## Al₄FeMn₃ (P4/mmm, tetragonal)
r2SCAN meta-GGA results
remark: metallic, and in good metals electrons carry most of the heat
B/G: 1.54
longitudinal sound velocity: 6.25 km s⁻¹
transverse speed of sound: 3.69 km s⁻¹
average acoustic velocity: 4.09 km s⁻¹
Debye temperature TD: 510 K
κ_min: 1.3 W/(m K)

## Os₃URb₂O₁₂ (C2, monoclinic)
r2SCAN meta-GGA results
B/G: 1.58
longitudinal sound velocity: 5.32 km s⁻¹
transverse speed of sound: 3.12 km s⁻¹
average acoustic velocity: 3.46 km s⁻¹
Debye temperature TD: 414 K
κ_min: 1.0 W/(m K)

## CaBa₄B₃N₆ (Im-3m, cubic)
r2SCAN meta-GGA results
remark: metallic, and in good metals electrons carry most of the heat
B/G: 2.92
longitudinal sound velocity: 4.83 km s⁻¹
transverse speed of sound: 2.34 km s⁻¹
average acoustic velocity: 2.63 km s⁻¹
Debye temperature TD: 301 K
κ_min: 0.78 W/(m K)

## double perovskite NbScBa₂O₆
r2SCAN meta-GGA results
B/G: 1.59
longitudinal sound velocity: 6.98 km s⁻¹
transverse speed of sound: 4.08 km s⁻¹
average acoustic velocity: 4.53 km s⁻¹
Debye temperature TD: 559 K
κ_min: 1.5 W/(m K)

## Pt₅B₂ (C2/c, monoclinic)
r2SCAN meta-GGA results
remark: metallic, and in good metals electrons carry most of the heat
B/G: 7.09
longitudinal sound velocity: 4.03 km s⁻¹
transverse speed of sound: 1.39 km s⁻¹
average acoustic velocity: 1.58 km s⁻¹
Debye temperature TD: 198 K
κ_min: 0.67 W/(m K)

## GaCs₆Sb₃ (P2₁/m, monoclinic)
r²SCAN+rVV10 results
B/G: 1.64
longitudinal sound velocity: 2.40 km s⁻¹
transverse speed of sound: 1.39 km s⁻¹
average acoustic velocity: 1.54 km s⁻¹
Debye temperature TD: 131 K
κ_min: 0.23 W/(m K)

## orthorhombic-I ZrO₂
r2SCAN meta-GGA results
B/G: 2.01
longitudinal sound velocity: 7.87 km s⁻¹
transverse speed of sound: 4.31 km s⁻¹
average acoustic velocity: 4.80 km s⁻¹
Debye temperature TD: 637 K
κ_min: 1.8 W/(m K)
measured: ZrO2 (phase not stated): longitudinal speed of sound 7.02 km/s (ceramic, sample density 5.70 g/cm3), transverse speed of sound 3660 m/s (ceramic, sample density 5.70 g/cm3)

## LaYPt (P4/nmm)
r2SCAN meta-GGA results
remark: metallic, and in good metals electrons carry most of the heat
B/G: 6.44
longitudinal sound velocity: 3.07 km s⁻¹
transverse speed of sound: 1.10 km s⁻¹
average acoustic velocity: 1.25 km s⁻¹
Debye temperature TD: 123 K
κ_min: 0.32 W/(m K)

## Rh₅MnMg₄ (P4/mmm, tetragonal)
r2SCAN meta-GGA results
remark: metallic, and in good metals electrons carry most of the heat
B/G: 1.95
longitudinal sound velocity: 5.47 km s⁻¹
transverse speed of sound: 3.02 km s⁻¹
average acoustic velocity: 3.36 km s⁻¹
Debye temperature TD: 410 K
κ_min: 1.1 W/(m K)

## GaCuNi (Cm, monoclinic)
r2SCAN meta-GGA results
remark: metallic, and in good metals electrons carry most of the heat
B/G: 4.36
longitudinal sound velocity: 4.95 km s⁻¹
transverse speed of sound: 2.07 km s⁻¹
average acoustic velocity: 2.34 km s⁻¹
Debye temperature TD: 306 K
κ_min: 0.97 W/(m K)

## Cu₅Ge₂Se₇ (C2, monoclinic)
r2SCAN meta-GGA results
remark: metallic, and in good metals electrons carry most of the heat
B/G: 2.50
longitudinal sound velocity: 4.36 km s⁻¹
transverse speed of sound: 2.23 km s⁻¹
average acoustic velocity: 2.50 km s⁻¹
Debye temperature TD: 268 K
κ_min: 0.64 W/(m K)

## BiSn₂Y₆Te₃ (C2/m, monoclinic)
r²SCAN+rVV10 results
remark: metallic, and in good metals electrons carry most of the heat
B/G: 1.61
longitudinal sound velocity: 4.19 km s⁻¹
transverse speed of sound: 2.44 km s⁻¹
average acoustic velocity: 2.71 km s⁻¹
Debye temperature TD: 259 K
κ_min: 0.52 W/(m K)

## Zr₄HfSc₂ (R3m, rhombohedral)
r2SCAN meta-GGA results
remark: metallic, and in good metals electrons carry most of the heat
B/G: 1.89
longitudinal sound velocity: 4.72 km s⁻¹
transverse speed of sound: 2.63 km s⁻¹
average acoustic velocity: 2.93 km s⁻¹
Debye temperature TD: 304 K
κ_min: 0.67 W/(m K)

## NiPt2Sn4 (R-3m)
r2SCAN meta-GGA results
remark: metallic, and in good metals electrons carry most of the heat
B/G: 2.73
longitudinal sound velocity: 4.06 km s⁻¹
transverse speed of sound: 2.01 km s⁻¹
average acoustic velocity: 2.26 km s⁻¹
Debye temperature TD: 246 K
κ_min: 0.60 W/(m K)

## Rh₆Ti₅Ge (P2/m, monoclinic)
r2SCAN meta-GGA results
remark: metallic, and in good metals electrons carry most of the heat
B/G: 2.58
longitudinal sound velocity: 5.96 km s⁻¹
transverse speed of sound: 3.01 km s⁻¹
average acoustic velocity: 3.38 km s⁻¹
Debye temperature TD: 412 K
κ_min: 1.1 W/(m K)

## C₆H₆O₂S (P2₁/c, monoclinic)
r²SCAN+rVV10 results
B/G: 2.12
longitudinal sound velocity: 3.81 km s⁻¹
transverse speed of sound: 2.05 km s⁻¹
average acoustic velocity: 2.29 km s⁻¹
Debye temperature TD: 316 K
κ_min: 0.95 W/(m K)